Crystal	Symmetry	Theory	Remark	Result	lab value
Zr₂MgO₅	Cmcm	G0W0 with the Bethe-Salpeter equation (from r2SCAN)	estimated for the indirect exciton, with the direct one at 6.01 eV	calculated optical energy gap from BSE on top of G0W0 5.89 eV	-
SiO2	Ia-3	G0W0 with the Bethe-Salpeter equation (from r2SCAN)	-	calculated optical energy gap from BSE on top of G0W0 8.80 eV; lowest G₀W₀-BSE excitation energy at Q = 0 8.90 eV; calculated Eb of the optical-gap exciton 1.06 eV	SiO2 (phase not stated): band gap 9.0 eV (indirect)
ordered LiIn₀.₅Ga₀.₅Se₂	I4̄	G0W0 with the Wannier-Mott model (from r2SCAN)	with the binding by the Wannier-Mott model	calculated optical energy gap from BSE on top of G0W0 3.35 eV; lowest G₀W₀-BSE excitation energy at Q = 0 3.35 eV	-
Ba₂SiB₂F₁₄	P1	G0W0 with the Bethe-Salpeter equation (from r2SCAN)	-	calculated optical energy gap from BSE on top of G0W0 11.41 eV; lowest G₀W₀-BSE excitation energy at Q = 0 11.43 eV; calculated Eb of the optical-gap exciton 1.64 eV	-
Cs₅GeO₃N₂H₃	C2/m	G0W0 with the Bethe-Salpeter equation (from r2SCAN)	-	calculated optical energy gap from BSE on top of G0W0 3.21 eV; lowest G₀W₀-BSE excitation energy at Q = 0 3.22 eV; calculated Eb of the optical-gap exciton 0.71 eV	-
Si2O3F2	R-3m	G0W0 with the Bethe-Salpeter equation (from r2SCAN)	-	calculated optical energy gap from BSE on top of G0W0 8.75 eV; lowest G₀W₀-BSE excitation energy at Q = 0 8.76 eV; calculated Eb of the optical-gap exciton 1.31 eV	-
MgB4O7	Ama2	G0W0 with the Bethe-Salpeter equation (from r2SCAN)	-	calculated optical energy gap from BSE on top of G0W0 9.95 eV; lowest G₀W₀-BSE excitation energy at Q = 0 9.95 eV; calculated Eb of the optical-gap exciton 0.73 eV	-
C₂₆H₂₆O₂N₁₀S₁₄	P1̄	G0W0 with the Bethe-Salpeter equation (from r2SCAN)	estimated for the indirect exciton, with the direct one at 2.44 eV	calculated optical energy gap from BSE on top of G0W0 2.27 eV	-